Simulation summary

Formula; Symmetry; Case; Functional; Remark; Result
Bi1 F1 In2; P4/nmm, No. 129; (001) biaxial strain, ε = -0.8%; PBE+D3(BJ); -; volume per atom 25.2 Å³/atom
Mg1 S1 Se1 Zn1; P3m1, No. 156; +2.4% (0001) biaxial strain, out-of-plane dimension fixed; GLLB-SC; -; direction-averaged hole mass mh (harmonic mean) 0.409 mₑ
O6 Pb1 Ru1 Sr2; I4/m, No. 87; -; GGA-PBE; doubtful; "electronic DOS in a window of about ±0.2 eV centered on the Fermi energy 0.179 states/eV per atom; spin polarization near the Fermi level -9.87 %"
InGaAl2O6; Cm; +1.5% uniaxial strain along [001]; PET-OMat-S (machine-learned potential); doubtful: it relaxed to a cell whose proportions differ from the given one's by over 8%; volume per atom 10.9 Å³/atom